Computed values

In3PAs2 in Imm2, (100) surface, 8.5 Å film by DFT-r2SCAN -> surface energy 0.60 J/m²
Pd₃S₂(10-11) surface in R32, slab thickness = 17.5 Å by optB88-vdW (remark: doubtful: it includes the strain energy of another functional's geometry) -> surface energy 0.80 J/m²
Zr₄Co₃RuSi₄ in P-1 by DFT-HSE06 -> calculated band gap 0.00 eV
IrRh₂, (001)-cut slab, ≈11-Å-thick layer by DFT-PBEsol -> density of states within about 0.2 eV of the Fermi level 1.277 states/eV per atom
Zr3AuN in Pm-3m by DFT-HSE06 -> bulk modulus 173 GPa
TiCu2Ni3 in Imm2 by DFT-PBEsol -> longitudinal speed of sound in a polycrystal 6.098 km/s, transverse speed of sound in a polycrystal 3.230 km/s, elastic Debye temperature 473.7 K
TiMo₇ in R-3m, neutral Mo vacancy (V_Mo) (site 3 of 3), titanium-rich, 32 atoms/cell by DFT-HSE06 (remark: doubtful: it includes the strain energy of another functional's geometry) -> defect formation energy 4.43 eV
TaMo₄S₁₀ in Cm by rVV10 -> energy of formation -1.01 eV per atom
SnGeO₄ in Cmmm, substitutional S impurity at the O site (S_O) (next to 2 Ge and 1 Sn), sublattice concentration 1/16 by DFT (LDA) -> calculated gap between filled and empty levels 0.245 eV
TiSe in P-6m2, substitutional S impurity at the Se site (S_Se), sublattice concentration 1/18 by optB88-vdW (remark: doubtful: it includes the strain energy of another functional's geometry) -> substitution energy -0.92 eV
Ge₃Si₆C in R3m by DFT-r2SCAN -> energy of formation 0.22 eV per atom
Sc₈Ag₃AuHg₂Al₂ in Cm by DFT-r2SCAN -> mean distance from Ag to its 14 nearest neighbours 3.170 Å, mean distance from Au to its 14 nearest neighbours 3.180 Å
V₄Cr₃Ru in Pmmm, neutral vanadium vacancy (Vac_V) (next to 4 Cr and 4 Ru), supercell of 32 atoms by DFT-r2SCAN -> mean outward shift of the defect site's first shell of neighbours -0.007 Å, largest shift of a host atom 0.034 Å
Hf4PdPtNi2Si4 in Pm by HISS -> longitudinal speed of sound in a polycrystal 5.342 km/s, transverse speed of sound in a polycrystal 2.943 km/s, elastic Debye temperature 379.3 K
HfNb₂MoC₄ in C2/m by PET-MAD-S 1.6 (machine-learned potential) -> bulk modulus 282 GPa
Cd₃Zn₂SeTe₄ in F222, substitutional Sb impurity at the Te site (Sb_Te) (next to 2 Cd and 2 Zn), sublattice concentration 1/12 by DFT (LDA) -> calculated widest gap near the Fermi level 0.364 eV, calculated gap between filled and empty levels 0.000 eV
Y₂Ni₈SiGe in Immm by DFT-r2SCAN -> mean distance from Ge to its 8 nearest neighbours 2.413 Å
w-BN in P63mc, F substituting for N, 1 in 36 by DFT-PBEsol -> calculated widest gap near the Fermi level 3.156 eV, calculated gap between filled and empty levels 1.089 eV [measured: undoped BN (hexagonal, P63/mmc): band gap = 6.4 eV (approximate)]
Ni₁₂AlAs₃ in P4/mmm by DFT-r2SCAN -> density of states within about 0.4 eV of the Fermi level 0.744 states/eV per atom
In2Au2Sn in P-3m1, (10-10) surface, 11.9 Å film by r2SCAN+SOC -> density of states within about 0.2 eV of the Fermi level 0.436 states/eV per atom
RhNi₃ in I4/mmm by DFT-r2SCAN -> density of states within about 0.2 eV of the Fermi level 1.045 states/eV per atom, mean Fermi velocity 2.951 10⁵ m/s, spin polarisation near the Fermi level -65.44 %, largest spin moment on one atom 0.856 μB
La₄Zn₃Ga in R-3m by rVV10 (remark: doubtful: it includes the strain energy of another functional's geometry) -> energy of formation -0.40 eV per atom
Ga₅AlN₅As in Cm, neutral As on the Ga site (As_Ga) (site 5 of 5), supercell of 36 atoms by DFT-r2SCAN -> density of states within about 0.4 eV of the Fermi level 0.039 states/eV per atom
BaCaAu₂(110) surface in Fm-3m, slab thickness = 8.0 Å by MS0 (remark: doubtful: it includes the strain energy of another functional's geometry) -> surface energy 0.48 J/m²